First-principles data

[RPBE] Si₂Ge≡Ge• centre near the SiO2/relaxed Si0.25Ge0.75(001) interface, 0.9 Å into the Si0.25Ge0.75 from interface 1, total charge 0, reaction: Ge• + H2O → Ge-OH + H (remark: one path at one site in one model; the released atom ends up bonded, not free; the products have a lower arrangement; not checked against measurements): energy of the final state with respect to the neutral dangling bond plus free H2O = 0.89 eV
[RPBE on rescaled r2SCAN geometries] titanium disilicide (TiSi2) (Fddd), freestanding 0.87 nm thick membrane with (111) surface orientation, made, with a the shortest axis and c the longest, 14 atomic layers, both faces Si-terminated and cut 0.28 Å above the next Si layer, with 4.4 O atoms/nm² adsorbed in an ordered layer on the top face (remark: not checked against measurements; partly reconstructed from the ideal cut; for the clean film: partly reconstructed from the ideal cut): energy of adsorption per oxygen atom from 1/2 O2, negative when bound, neglecting zero-point vibrations = -3.43 eV
[HISS] wurtzite zinc oxide, (In_Zn–V_O) defect complex, net spin 0 μB at charge +3 and 1 μB at charge +2, in a metastable form at charge +2 (remark: one charge is never the lowest (negative U); the pair isn't bound at some charges; one vibration describes it poorly; from an extrapolated curve; such values missed their lab check): Huang–Rhys factor for lattice relaxation after the charge-state change +3 → +2, evaluated in charge state +2 = 82
[TASK on r2SCAN geometries] rutile GeO2 (P42/mnm) with W/(W+Ge) = 6.25% (2.2×10²¹ cm⁻³), periodic array of neutral dopants, at the undoped r2SCAN lattice, site symmetry mmm, no spin-orbit coupling (remark: not checked against measurements; another form is close in energy, and other methods may prefer it): mean energy of the minority-spin W d level in the conduction band above the valence band edge = 5.43 eV, lower band edge of the minority-spin W d states inside the conduction band, above E_V = 4.95 eV, top of the minority-spin W d-derived conduction-band states, measured from the valence band maximum = 5.90 eV, occupancy of the minority-spin W d level in the conduction band = 0.0 %, on-site W contribution to the minority-channel W d state in the conduction band = 66 %
[HSE06+D3(BJ)//r2SCAN+rVV10] Co_6 cluster on the clean GaN(10-10) surface, lowest form found, unreacted with the surface (remark: the same calculation in r2SCAN+rVV10 missed its lab check; the intact adatom is only metastable): binding energy per atom relative to isolated adatoms (positive = bound) = 0.43 eV
[ωB97M-V//r2SCAN+rVV10] clean InSb(110), reaction Zn(CH3)2(g) → ZnCH3* + CH3* (dissociative adsorption; ZnCH3 goes to the Sb atom and CH3 to the In atom) at two bonded surface atoms (bare In and bare Sb), 1.80 nm² cell (remark: r2SCAN+rVV10 missed its lab check on barriers; a lower path may exist): forward reaction barrier from the adsorbed state = 0.62 eV, energy of the transition state above the separated reactants = -0.17 eV, reverse activation energy = 0.82 eV, overall reaction barrier, maximum energy rise from any state to a subsequent state = 0.62 eV
[transition-state theory on HSE06-D3(BJ)//r2SCAN+rVV10 with a ωB97M-V cluster correction] β-Si3N4(0001) with 6.0 NH2 and 6.0 NH per nm², reaction N-SiH2(NEt2)* + NH2 → N-SiH2(NH2)* + NEt2 (ligand's substitution by a radical; following N-H* + SiH2(NEt2)2 → N-SiH2(NEt2)* + HNEt2; the grafted Si is bonded to one NH of the surface), 1.50 nm² cell (remark: not checked against measurements): log10 r (r in s⁻¹ per free site), from the gas phase at 1 Torr and 100 °C = 0.0, log10 r (r in s⁻¹ per free site), from the gas phase at 1 Torr and 200 °C = 0.4, log10 r (r in s⁻¹ per free site), from the gas phase at 1 Torr and 300 °C = 0.7, log10 r (r in s⁻¹ per free site), from the gas phase at 1 Torr and 400 °C = 0.9, lg(k/s⁻¹), path start → TS, at 100 °C = 6.6, lg(k/s⁻¹), path start → TS, at 200 °C = 7.6
[PBEsol] boron nitride (BN) (P63mc), wurtzite structure, in shear on (10-10) along [-12-10], other stresses relaxed: shear component of the Cauchy stress at an imposed shear strain of 1.4% = 5.67 GPa, shear component of the Cauchy stress at an imposed shear strain of 3.5% = 14.1 GPa, shear component of the Cauchy stress at an imposed shear strain of 7% = 27.7 GPa, shear component of the Cauchy stress at an imposed shear strain of 10.5% = 40.5 GPa, shear component of the Cauchy stress at an imposed shear strain of 14% = 51.9 GPa, shear component of the Cauchy stress at an imposed shear strain of 17.5% = 61.6 GPa